First-principles data

With hybrid DFT (HSE06), we obtain for RbTl3InF7 (P1) a theoretical smallest valence-to-conduction band separation at the same k-point of 5.04 eV, a volumetric mass density of 6.22 g/cc and a decomposition energy (negative if stable) of 9 meV atom⁻¹.
Calculations on ordered HgI$_{0.5}$Br$_{0.5}$ (No. 107) with hybrid DFT (HSE06) yield a theoretical smallest valence-to-conduction band separation at the same k-point of 3.12 eV.
With hybrid DFT (HSE06), we obtain for IrSe$_2$Br (No. 14) a theoretical smallest valence-to-conduction band separation at the same k-point of 2.00 eV.
Calculations on BaLu$_2$F$_8$ (No. 12) with DFT (PBE) yield a theoretical smallest valence-to-conduction band separation at the same k-point of 7.12 eV.
With hybrid DFT (HSE06), we obtain for In$_2$AlI$_7$ (No. 1) a theoretical smallest valence-to-conduction band separation at the same k-point of 3.15 eV.
With hybrid DFT (HSE06), we obtain for Cs2Hf2O5 (C2/m) a theoretical smallest valence-to-conduction band separation at the same k-point of 5.39 eV, a volumetric mass density of 6.33 g/cc and a decomposition energy (negative if stable) of 27 meV atom⁻¹.
Calculations on YAgSe$_2$ (No. 19) with hybrid DFT (HSE06) yield a theoretical smallest valence-to-conduction band separation at the same k-point of 2.05 eV.
With hybrid DFT (HSE06), we obtain for Ba$_2$EuWO$_6$ (No. 225) a theoretical smallest valence-to-conduction band separation at the same k-point of 0.46 eV.
Calculations on CoMoO(PO4) (C2/c) with hybrid DFT (HSE06) yield a theoretical smallest valence-to-conduction band separation at the same k-point of 2.05 eV and a volumetric mass density of 4.72 g/cc.
With DFT (r2SCAN), we obtain for SrCa$_2$N$_2$ (No. 15) a theoretical smallest valence-to-conduction band separation at the same k-point of 1.12 eV.
Calculations on NiVS$_2$ (No. 13) with DFT (r2SCAN) yield a theoretical smallest valence-to-conduction band separation at the same k-point of 0.13 eV.
Calculations on perovskite sodium magnesium hydride with hybrid DFT (HSE06) yield a theoretical smallest valence-to-conduction band separation at the same k-point of 4.53 eV.